YFe2O4 [C2/m], neutral O vacancy (next to 1 Fe), 28-atom cell
functional: DFT-r2SCAN
remark: doubtful: a label or description may not fit the structure that was computed
average outward displacement of the defect's nearest neighbors: 0.173 Å
displacement d_max of the most displaced host atom: 2.677 Å

NbFe4Pd [F-43m], neutral Fe vacancy, 24-atom cell
functional: DFT-r2SCAN
average outward displacement of the defect's nearest neighbors: -0.127 Å
displacement d_max of the most displaced host atom: 0.157 Å

MgY2Pd3Al4 [P-4m2], neutral Al vacancy (site 3 of 3), 30-atom cell
functional: DFT-r2SCAN
average outward displacement of the defect's nearest neighbors: -0.177 Å
displacement d_max of the most displaced host atom: 0.657 Å

Sn2Pd9Hf [P4/mmm], neutral missing palladium atom (site 3 of 4), supercell of 24 atoms
functional: DFT-r2SCAN
average outward displacement of the defect's nearest neighbors: -0.027 Å
displacement d_max of the most displaced host atom: 0.055 Å

Pd4MgSb [C2/m], neutral antimony-on-palladium antisite (next to 3 Mg, 7 Pd and 2 Sb), supercell of 36 atoms
functional: DFT-PBEsol
average outward displacement of the defect's nearest neighbors: 0.062 Å
displacement d_max of the most displaced host atom: 0.257 Å

FeBa3Sb2O6 [P-3m1], neutral missing antimony atom, supercell of 36 atoms
functional: DFT-r2SCAN
remark: not the ground state
average outward displacement of the defect's nearest neighbors: 0.277 Å
displacement d_max of the most displaced host atom: 0.312 Å

ScZn3GaO6 [R3m], neutral O vacancy (site 3 of 6), 33-atom cell
functional: DFT-HSE06
average outward displacement of the defect's nearest neighbors: -0.114 Å
displacement d_max of the most displaced host atom: 0.237 Å

Sn3WS4Se4 [Cm], neutral missing sulfur atom (site 2 of 3), supercell of 24 atoms
functional: DFT-r2SCAN
remark: doubtful: the result may have an error that comes from the set-up or the analysis
average outward displacement of the defect's nearest neighbors: 0.685 Å